With HSE06, we obtain for neutral In_Te (site 2 of 4) in orthorhombic ordered In0.8Ga0.2Te0.8Se0.2 [Imm2, no. 44] (30-atom cell, from the pure elements) (remark: doubtful: it includes the strain energy of another functional's geometry) a ΔEf of 0.44 eV.

Calculations on neutral V_Mo (site 1 of 6) in orthorhombic TiNbMo14 [Cmmm, no. 65] (32-atom cell) with r2SCAN yield an average outward relaxation of the first-neighbor shell around the defect of -0.025 Å and a largest displacement magnitude among host-lattice atoms of 0.035 Å.

Calculations on the (100) surface of tetragonal MgIrZn2 [I4/mmm, no. 139] (7.6 Å film) with r2SCAN yield an electron work function of 4.15 eV.

With PBEsol, we obtain for tetragonal TiFe2Co5 [I4/mmm, no. 139] a K0 of 221 GPa.

With BEEF-vdW, we obtain for an ultrathin sheet of monoclinic Sn2S3 [P21/m, no. 11] (1 layer) an EA of 4.87 eV. Experiment gives Sn2S3 (Pnma) an electron affinity of 3.56 eV (single crystal, 300 K, XPS and IPES).

Calculations on neutral Ti_i in trigonal KNaTiF6 [P312, no. 149] (27-atom cell) with HSE12 yield a calculated widest band gap in the vicinity of the Fermi level of 3.240 eV, a calculated electronic gap between occupied and empty levels of 2.953 eV, a total magnetic moment per cell of 4 μ_B and a maximum spin magnetic moment on a single atom of 0.912 μ_B.

With PBEsol, we obtain for Se_Sb (13-fold site) in rhombohedral Ti2Fe3Sb2 [R3m, no. 160] (1 in 8) a total magnetic moment per cell of 1 μ_B and a maximum spin magnetic moment on a single atom of 0.888 μ_B.

With r2SCAN, we obtain for Sn_Ti (site 3 of 3) in rhombohedral Cr2Ti3CN4 [R3m, no. 160] (1 in 12) an energy of substitution of 6.44 eV.